DFT results

Within PBEsol ΔSCF on r2SCAN+rVV10 geometries, a C atom (in C4H12HfN2; bonded to 3 H and N; C-N 1.46 Å; one of 3 alike) of the adsorbed product of the step Hf(NMe2)3* → Hf(NMe2)2* + NMe2* (earlier: Hf(NMe2)4 dissociates at its bond to NMe2) on bare, unpassivated (100) TiN (at a coverage of 0.86/nm²) (remark: its lab check passed, but had no case like this; the program warned about the relaxation's electronic state; the product may have lower forms) is found to have a C 1s core-level binding energy relative to E<sub>F</sub> (calibrated against one experimental peak) of 286.24 eV.
Within HSE06 ΔSCF on r2SCAN+rVV10 geometries, a C atom (bonded to 3 H and C) of intact adsorbed EtSH on bare β-Si3N4(10-10) (coverage 0.76 per nm²) (remark: its lab check passed, but had no case like this) is found to have an E<sub>B</sub>(C 1s) (adsorbate-free surface E<sub>vac</sub> = 0, calibrated to one experimental line) of 291.14 eV.
A C atom (bonded to 3 H and C) of intact adsorbed EtSH on chlorinated rutile TiO2(110), with 2.6 terminal Cl and 2.6 bridging Cl per nm² (at a coverage of 0.87/nm²) was studied in r2SCAN ΔSCF on r2SCAN+rVV10 geometries (remark: its lab check passed, but had no case like this), where its E<sub>B</sub>(C 1s) (adsorbate-free surface E<sub>vac</sub> = 0, calibrated to one experimental line) equals 290.68 eV.
A C atom (bonded to 3 H and Al; C-Al 1.95 Å) of intact adsorbed AlMe3 on F-terminated Si(100)-(2×1) (one F per dimer atom) (at a coverage of 0.85/nm²) was studied in PBEsol ΔSCF on r2SCAN+rVV10 geometries (remark: its lab check passed, but had no case like this; at best metastable, as a reacted form is lower), where its E<sub>B</sub>(C 1s) (adsorbate-free surface E<sub>vac</sub> = 0, calibrated to one experimental line) equals 288.52 eV.
A surface C atom (bonded to 3 H, and to O of the adsorbate; 3.1 Å above the adsorbate-free surface's top heavy atom) beside reacted RuO4 (turned into CH3O4Ru (with CH3 from the slab, on Si)) on (101) surface of α-cristobalite SiO<sub>2</sub> with Si-CH<sub>3</sub> groups at a coverage of 4.9 nm⁻² (at a coverage of 0.61/nm²) was studied in r2SCAN ΔSCF on r2SCAN+rVV10 geometries (remark: its lab check passed, but had no case like this; other products may be lower), where its E<sub>B</sub>(C 1s) (adsorbate-free surface E<sub>vac</sub> = 0, calibrated to one experimental line) equals 291.94 eV.
A C atom (bonded to 3 H and C; one of 2 alike) of intact adsorbed acetylacetone (enol) on fluorinated wurtzite ZnO(10-10) with 11.9 F per nm² (at a coverage of 0.75/nm²) was studied in HSE06 ΔSCF on r2SCAN+rVV10 geometries (remark: its lab check passed, but had no case like this; the surface is metastable, as it has a lower form; at best metastable, as a reacted form is lower; a bond of the surface opens), where its E<sub>B</sub>(C 1s) (adsorbate-free surface E<sub>vac</sub> = 0, calibrated to one experimental line) equals 291.64 eV.
A C atom (bonded to H and 2 C, and to 2 Ru of the surface) of intact adsorbed ZrCp(NMe2)3 on clean (0001) surface of ruthenium (at a coverage of 0.99/nm²) was studied in r2SCAN ΔSCF on r2SCAN+rVV10 geometries (remark: its lab check passed, but had no case like this; partly dissociated, with a bond stretched by over 18%), where its C 1s core-level binding energy relative to E<sub>F</sub> (calibrated against one experimental peak) equals 284.36 eV.
Within r2SCAN ΔSCF on r2SCAN+rVV10 geometries, a C atom (in C4H10AlO; bonded to H, O and 2 C) of reacted AlMe2(OiPr) (split into C4H10AlO (on Al and N) and CH3 (on Al)) on bare, unpassivated (10-10) AlN (at a coverage of 0.59/nm²) (remark: its lab check passed, but had no case like this; other products may be lower) is found to have an E<sub>B</sub>(C 1s) (adsorbate-free surface E<sub>vac</sub> = 0, calibrated to one experimental line) of 291.68 eV.
Within r2SCAN ΔSCF on r2SCAN+rVV10 geometries, a C atom (bonded to 3 H and C; one of 2 alike) of intact adsorbed SiH3(NEt2) on HfO<sub>2</sub> (amorphous, 6.7 surface OH per nm²) (at a coverage of 0.84/nm²) (remark: its lab check passed, but had no case like this; one small patch, and a learned potential made the glass) is found to have an E<sub>B</sub>(C 1s) (adsorbate-free surface E<sub>vac</sub> = 0, calibrated to one experimental line) of 289.45 eV.
Within PBEsol ΔSCF on r2SCAN+rVV10 geometries, a C atom (bonded to 3 H and C; one of 4 alike) of intact adsorbed Hf(NEtMe)4 on bare Cu(111) (coverage 0.67 per nm²) (remark: its lab check passed, but had no case like this; the hole is probably overscreened in this small cell; a charge-transfer final state, so the main line may lie higher) is found to have a C 1s core-level binding energy relative to E<sub>F</sub> (calibrated against one experimental peak) of 285.62 eV.
A C atom (in C5HF6O2; bonded to 3 F and C; one of 2 alike) of reacted hexafluoroacetylacetone (enol) (split into C5HF6O2 (on Y) and H (on O)) on hydroxylated bixbyite Y2O3(111), with 3.1 bridging OH per nm² (coverage 0.52 per nm²) was studied in PBEsol ΔSCF on r2SCAN+rVV10 geometries (remark: its lab check passed, but had no case like this; other products may be lower; less sure, as electrons probably drifted into a level that the hole pulls down), where its E<sub>B</sub>(C 1s) (adsorbate-free surface E<sub>vac</sub> = 0, calibrated to one experimental line) equals 296.66 eV.
Within HSE06 ΔSCF on r2SCAN+rVV10 geometries, a C atom (in C12H33N4Zr; bonded to 2 H, N and C; one of 4 alike) of reacted Zr(NEtMe)4 (turned into C12H33N4Zr (with H from the slab, on O)) on amorphous Al2O3 with 7.2 OH per nm² (coverage 0.45 per nm²) (remark: its lab check passed, but had no case like this; one small patch, and a learned potential made the glass; the surface is metastable, as it has a lower form; other products may be lower) is found to have an E<sub>B</sub>(C 1s) (adsorbate-free surface E<sub>vac</sub> = 0, calibrated to one experimental line) of 290.85 eV.
A C atom (bonded to H and 2 C, and to 2 W of the surface; C-C 1.44 to 1.46 Å, C-surface W 2.54 to 2.62 Å) of intact adsorbed benzotriazole on clean (110) surface of tungsten (at a coverage of 0.88/nm²) was studied in r2SCAN ΔSCF on r2SCAN+rVV10 geometries (remark: its lab check passed, but had no case like this), where its C 1s core-level binding energy relative to E<sub>F</sub> (calibrated against one experimental peak) equals 284.58 eV.
A C atom (in C4H10Al; bonded to 3 H and C; one of 2 alike) of the adsorbed product of the step O-H* + AlEt3 → O-AlEt2* + C2H6 on hydroxylated (001) surface of monoclinic ZrO<sub>2</sub> with 7.5 bridging OH groups per nm² (at a coverage of 0.93/nm²) was studied in r2SCAN ΔSCF on r2SCAN+rVV10 geometries (remark: its lab check passed, but had no case like this; the product may have lower forms), where its E<sub>B</sub>(C 1s) (adsorbate-free surface E<sub>vac</sub> = 0, calibrated to one experimental line) equals 289.18 eV.
A C atom (in C4H12N2Sn; bonded to 3 H and N; one of 4 alike) of the adsorbed product of the step O-H* + O-Sn(NMe2)3* → (O)2Sn(NMe2)2* + HNMe2 (earlier: Sn(NMe2)4 binds at O-H and loses NMe2 as HNMe2) on InGaZnO<sub>4</sub> (amorphous, 6.9 surface OH per nm²) (at a coverage of 0.86/nm²) was studied in r2SCAN ΔSCF on r2SCAN+rVV10 geometries (remark: its lab check passed, but had no case like this; one small patch, and a learned potential made the glass; the surface is metastable, as it has a lower form; the product may have lower forms), where its E<sub>B</sub>(C 1s) (adsorbate-free surface E<sub>vac</sub> = 0, calibrated to one experimental line) equals 289.94 eV.
A C atom (bonded to 3 H and C; 3.8 Å above the adsorbate-free surface's top heavy atom; one of 2 alike) of intact adsorbed SiH2(NEt2)2 on clean NiSi(010) surface (indexed in Pnma with b as the shortest axis) (at a coverage of 0.44/nm²) was studied in PBEsol ΔSCF on r2SCAN+rVV10 geometries (remark: its lab check passed, but had no case like this; the thin slab distorts; the surface is metastable, as it has a lower form), where its C 1s core-level binding energy relative to E<sub>F</sub> (calibrated against one experimental peak) equals 284.82 eV.
Within r2SCAN ΔSCF on r2SCAN+rVV10 geometries, a C atom (in CH3; bonded to 3 H, and to Si of the surface) of reacted AlMeCl2 (split into AlCl2 (on Co) and CH3 (on Si)) on adsorbate-free (111) surface of CoSi<sub>2</sub> with Si/Co/Si as its top three atomic layers (at a coverage of 0.91/nm²) (remark: its lab check passed, but had no case like this; other products may be lower) is found to have a C 1s core-level binding energy relative to E<sub>F</sub> (calibrated against one experimental peak) of 282.97 eV.
A C atom (in C2H5S; bonded to 2 H, C and S) of reacted EtSH (split into C2H5S (on C) and H (on C)) on hydrogen-free diamond(100) (2×1) symmetric-dimer surface (at a coverage of 0.99/nm²) was studied in r2SCAN ΔSCF on r2SCAN+rVV10 geometries (remark: its lab check passed, but had no case like this; other products may be lower), where its E<sub>B</sub>(C 1s) (adsorbate-free surface E<sub>vac</sub> = 0, calibrated to one experimental line) equals 290.54 eV, its ΔBE(C 1s) vs. the substrate peak equals -0.41 eV, its initial-state part of BE(C 1s) − BE(substrate C 1s) equals -0.97 eV and its C 1s XPS shift due to final-state effects, measured from the substrate's own peak equals 0.56 eV.
A C atom (bonded to 3 H and Al, and to Ge of the surface) of intact adsorbed AlMe3 on clean Ge(100)-p(2×2) with buckled dimers (at a coverage of 0.78/nm²) was studied in PBEsol ΔSCF on r2SCAN+rVV10 geometries (remark: its lab check passed, but had no case like this; at best metastable, as a reacted form is lower), where its E<sub>B</sub>(C 1s) (adsorbate-free surface E<sub>vac</sub> = 0, calibrated to one experimental line) equals 289.28 eV.